DFT-r2SCAN predicts that the Ru-Co-Ni-Al compound Ru2CoNi2Al3 (No. 160) (under uniaxial strain of +3% in the [1-100] direction) has a density of states within about 0.2 eV of the Fermi energy of 0.550 states/eV per atom, a spin polarization P close to the Fermi level of -51.53 %, a maximum site-projected spin moment of 2.189 μB, a strain energy per atom of 8.047 meV atom⁻¹ and an axial stress under uniaxial loading (tensile positive) of 6.806 GPa.

SevenNet-l3i5 (machine-learned potential) predicts that the scandium rhodium iridium germanide Sc3RhIr2Ge3 (No. 38) has a frequency of the lowest Γ-point optical mode (negative values denote imaginary frequencies) of 12.46 cm^-1.

BLYP predicts that Ag8Al3Ga3 (Pm) (Pm order with 58% unlike pairs) (remark: doubtful: it includes the strain energy of another functional's geometry) has a heat of formation of 0.07 eV atom⁻¹.

DSH predicts that the aluminum indium chromium oxide AlInCr2O8 (No. 164) (keeping the ScInCr2O8 lattice) has a calculated E_g of 3.52 eV.

DD-r2SCANH predicts that the Cs-Rb-Ca-Bi compound CsRbCa2Bi2 (No. 99) has a calculated minimum direct band gap of 2.198 eV.

DFT-r2SCAN gives Ag4TeO5 (I4/m) a volume of 13.7 A^3/atom.

DFT-PBEsol predicts that the Nb-Sn compound NbSn2 (No. 70) (at a pressure of 2 GPa) has a density of states within about 0.4 eV of the Fermi energy of 0.520 states/eV per atom.

PET-MAD-S 1.6 (machine-learned potential) predicts that the cesium yttrium thallium sulfide CsY2TlS4 (No. 187) has a frequency of the lowest Γ-point optical mode (negative values denote imaginary frequencies) of 36.02 cm^-1.

DFT-r2SCAN predicts that antimony telluride (No. 167) (+2% strain along the [1-100] axis, no transverse cell relaxation) has a strain energy per atom of 0.547 meV atom⁻¹ and an axial stress under uniaxial loading (tensile positive) of 0.311 GPa.

PET-OMat-S (machine-learned potential) predicts that ZnY2GeN4 (I-42m) (remark: without LO-TO splitting) has a highest Γ-point phonon frequency of 642 cm^-1.

DFT-PBEsol predicts that the magnesium scandium oxide Mg2Sc6O (No. 225) ((001) biaxial strain, ε = -3.6%) has a calculated E_g of 0.00 eV.

PET-OMat-S (machine-learned potential) predicts that RuAl3Co2 (P3m1) has a frequency of the lowest Γ-point optical mode (negative values denote imaginary frequencies) of 76.87 cm^-1.